When an Ag_Ga center in hexagonal gallium(III) nitride (charge -1, spin 1/2, about C3v symmetry, nucleus: Ga with 4 N at 1.88 to 1.96 Å, 3.87 Å from the atom with the most spin, mean of 6 alike) is calculated with HSE06 (remark: the isotropic part lacks core polarization), the ⁶⁹Ga A-tensor eigenvalue of least magnitude is -6.37 MHz, the ⁶⁹Ga principal hyperfine coupling constant (second largest in magnitude) is -7.17 MHz and the ⁶⁹Ga A-tensor eigenvalue of largest magnitude is -7.51 MHz.